Calculated properties

- Ni-Al compound Ni<sub>2</sub>Al<sub>3</sub> (space group P-3m1), vacancy-assisted osmium migration, on Ni's site, paired with a vacancy of Ni: DFT-r2SCAN (remark: not checked against measurements) E<sub>b</sub>(solute–vacancy), with E<sub>b</sub> > 0 for attraction 0.13 eV
- TiN(111)–Hf<sub>0.5</sub>Zr<sub>0.5</sub>O<sub>2</sub>–TiN(111) sandwich structure with Hf<sub>0.5</sub>Zr<sub>0.5</sub>O<sub>2</sub> in the orthorhombic phase, O atom (bonded to 3 Ti at 2.06 to 2.54 Å and 2 Hf at 2.17 to 2.27 Å; 2.6 Å from the defect's centre; 1.5 Å outside the electrode's outer plane that the polarization points away from) at interstitial H (1.8 Å into the orthorhombic Hf0.5Zr0.5O2 from the electrode's outer plane that the polarization points away from) in a stack: LAK ΔSCF on r²SCAN geometries (remark: atoms' shifts narrowly missed their lab check; one small model of the interface; the stack's own moments are left out; the shift's zero is unsure by a few tenths of an eV) oxygen 1s binding-energy shift relative to the mean line of defect-free orthorhombic Hf<sub>0.5</sub>Zr<sub>0.5</sub>O<sub>2</sub> atoms 3 to 5.5 Å from the metal -0.38 eV
- Cr in place of Hf at the 180° domain wall on (010) in polar orthorhombic (Pca21) Hf0.5Zr0.5O2, with the tetragonal pattern reversed and the polar layers in register, which is locally Pbca, cations ordered in planes that alternate along c, charge -1, defect at (0, 0, 0) of the non-polar parent's cell, one defect per 53 Å² of wall: HSE06 on r²SCAN+rVV10 geometries (remark: not checked against measurements; uncorrected for its images' field, which can attract the wall) defect–wall interaction energy, with attraction counted as positive 0.013 eV, absolute difference in defect energy between the two domains 0.000 eV
- F-terminated monoclinic HfO<sub>2</sub>(001) (7.6 bridging F/nm²), Cl atom (bonded to Hf of the surface) of reacted HCl (split into Cl (on Hf) and H (on O)), coverage 0.95 per nm²: PBEsol ΔSCF on r²SCAN+rVV10 geometries (remark: its lab check passed, but had no case like this; one of several forms of this termination; the surface is metastable, as it has a lower form; other products may be lower) Cl 2p3/2 core ionization energy (relative to the vacuum level of the surface with no adsorbate, calibrated using one experimental peak) 203.71 eV
- tetragonal SrTiO3 (space group I4/mcm), Tc on Ti's site, charge -1, spin 1, about C2h symmetry, nucleus: O with 1 Ti at 1.93 Å, 1 Tc at 1.98 Å and 2 Sr at 2.68 to 2.69 Å, 1.98 Å from the atom with the most spin, mean of 2 alike: r²SCAN on HSE06 geometries (remark: some of the distortion may be the host's own) ¹⁷O quadrupolar coupling constant C<sub>Q</sub> -2.27 MHz, spin density integrated over the atom's Voronoi cell 0.102 electrons
- cyclo[C(CH<sub>2</sub>CH<sub>3</sub>)CH<sub>2</sub>CH<sub>2</sub>CHCH]* splitting into EtCpH* and H* on (100)-oriented Ir, EtCpH: 1-ethylcyclopentadiene: r²SCAN+rVV10//rev-vdW-DF2 (remark: the same calculation in rev-vdW-DF2 missed its lab check) activation energy (E<sub>a</sub>) relative to the adsorbed reactant state 0.06 eV
- MoPt2-type WPt<sub>2</sub>, (010) top surface, current along [100], single crystal with fully diffuse surfaces: r²SCAN + a Boltzmann size-effect model (remark: not checked against measurements; its bulk resistivity comes from a calculation that missed its lab check) ρ<sub>film</sub> (5 nm, 295 K) 13.2 micro-ohm cm, ρ<sub>film</sub> (10 nm, 295 K) 11.0 micro-ohm cm, ρ<sub>film</sub> (20 nm, 295 K) 9.88 micro-ohm cm
- F diffusion along the Σ13 (31-40)[0001] symmetric tilt grain boundary in hcp Ru: DFT-PBEsol (remark: the same calculation in r2SCAN missed its lab check) energy penalty for substitutional occupancy by F relative to its most stable state there 0.00 eV, energy of the F_Ru–v_Ru pair above the most favourable F configuration there 1.05 eV, excess energy of F on an interstitial site over the most favorable F configuration there 0.15 eV
- quartz (SiO<sub>2</sub>) (space group P3<sub>2</sub>21), tin on the silicon site complexed with aluminum on the silicon site, charge +1, spin 1, about C1 symmetry, nucleus: Sn with 4 O at 1.87 to 2.05 Å, part of the defect, 2.05 Å from the atom with the most spin: PBEsol on HSE06 geometries (remark: HSE06, which gave the structure, may spread the hole too far) spin density integrated over the atom's Voronoi cell -0.006 electrons
- wurtzite AlN, magnesium on the aluminum site complexed with gallium on the aluminum site, charge 0, spin 1/2, about Cs symmetry, nucleus: N with 3 Al at 1.88 to 1.89 Å and 1 Ga at 1.95 Å, 2.99 Å from the atom with the most spin: DFT-HSE06 N<sub>p</sub>↑ − N<sub>p</sub>↓ in the atom's PAW sphere 0.047 electrons
- elementary step SiH<sub>3</sub>CH<sub>3</sub>(ads) → SiH<sub>2</sub>CH<sub>3</sub>(ads) + H(ads) on CH<sub>3</sub>-precovered (7.6 nm⁻²) δ-Ni<sub>2</sub>Si(100) with Ni termination, indexed in the b < a < c setting, 1.05 nm² cell: harmonic transition-state theory on optB88-vdW//rev-vdW-DF2 (remark: the same calculation in rev-vdW-DF2 missed its lab check on clean surfaces' barriers; the layer rearranges into a higher form than its reference, and a lower one may exist; the search may have missed a lower arrangement of the layer; getting through the layer probably has a higher barrier) log10(k<sub>1</sub>/s⁻¹), forward step, T = 200 °C 3.4, log10(k<sub>1</sub>/s⁻¹), forward step, T = 300 °C 4.5, log10(k<sub>1</sub>/s⁻¹), forward step, T = 400 °C 5.3, common logarithm of the reaction probability per surface collision from the gas phase at 300 °C, layer blocking not included -7.6
- supported Pd cluster (4 atoms) on clean TiO<sub>2</sub>(110) in the rutile structure, unreacted with the surface: DFT-PBEsol (remark: the same calculation in r2SCAN+rVV10 missed its lab check; depends on the slab's thickness) energy of the heaped or upright form relative to the flat-lying form 0.08 eV